With r²SCAN, we obtain for La2 O5 S1 Se1 Zr2 (I4mm, No. 107) a density of 5.33 g/cm³, an energy above competing phases of 12 meV/atom and a cohesive energy of 6.91 eV/atom.

With r²SCAN, we obtain for As1 Ge1 N2 Sr6 (Pmn21, No. 31) a bulk modulus of 47 GPa.

With PBEsol, we obtain for Bi2 C4 Ta3 Zr2 (P-3m1, No. 164) a bulk modulus of 109 GPa.

With r²SCAN, we obtain for the (11-22) surface of LiGdSn (P63mc) a surface energy of 1.04 J/m².

With RPBE, we obtain for Ca2 Pd6 Si1 (R-3m, No. 166) (remark: relaxed again to a volume 12% larger than its try's) an adsorption energy of CO by RPBE of -1.21 eV and an adsorption energy of O less that of CO by RPBE of 1.77 eV.

Calculations on As2 Cd1 Mg1 Se2 Sr3 (P63mc, No. 186) with r²SCAN+rVV10 yield a density of 4.73 g/cm³, an energy above competing phases of 23 meV/atom and a cohesive energy of 3.86 eV/atom.

Calculations on the (21-30) face of La3 S4 Se3 Ta1 (P63, No. 173) with r²SCAN yield a surface energy of 0.55 J/m².

With r²SCAN, we obtain for I1 P1 Se2 Zn4 (I-42m, No. 121) a formation energy of -0.63 eV per atom.